| compound | symmetry | functional | calculated smallest direct gap including spin–orbit coupling (SOC) [eV] |
|---|---|---|---|
| Ba7H12I2 | No. 174 | r2SCAN meta-GGA | 3.59 |
| rubidium tribromoplumbate | No. 63 | r2SCAN+rVV10 | 2.41 |
| VCs2Te2S | No. 12 | r2SCAN+rVV10 | 0.97 |
| Bi2Mg2Ca | No. 164 | r2SCAN+rVV10 | 0.61 |
| AcLiPH | No. 129 | r2SCAN meta-GGA | 1.03 |
| TlCsGeI4 | No. 107 | r2SCAN+rVV10 | 0.82 |
| AlAcBaS4 | No. 11 | r2SCAN+rVV10 | 2.50 |
| AlAgTl2F6 | No. 225 | r2SCAN meta-GGA | 3.30 |
| C14H11IN2S | No. 2 | r2SCAN+rVV10 | 2.77 |
| CsTl2BiBr6 | R3 | r2SCAN+rVV10 | 2.38 |
| Bi2AlRb3 | No. 72 | r2SCAN+rVV10 | 0.20 |
| WBeZn2N4 | No. 31 | r2SCAN meta-GGA | 3.12 |
| YLi2CsI6 | No. 1 | r2SCAN+rVV10 | 3.43 |
| stannous metaphosphate | No. 9 | r2SCAN meta-GGA | 4.39 |
| AcBiO4 | I41/a | r2SCAN meta-GGA | 1.63 |
| Ga2PtI4Cl4 | No. 12 | r2SCAN+rVV10 | 1.77 |
| PbAg2Cs2F6 | No. 12 | r2SCAN meta-GGA | 3.23 |
| MgCaBaTe3 | No. 63 | r2SCAN+rVV10 | 1.84 |
| BaUZrS6 | P-31c | r2SCAN+rVV10 | 1.05 |
| Sn2InTlCl8 | No. 2 | r2SCAN+rVV10 | 3.00 |
| Ra3Ga2Ge4O14 | P321 | r2SCAN meta-GGA | 2.66 |
| Tl2Zr(BO3)2 | R-3m | r2SCAN+rVV10 | 3.76 |
| AcCa2NaS4 | No. 10 | r2SCAN+rVV10 | 2.15 |
| YTl3Cl6 | No. 5 | r2SCAN+rVV10 | 3.76 |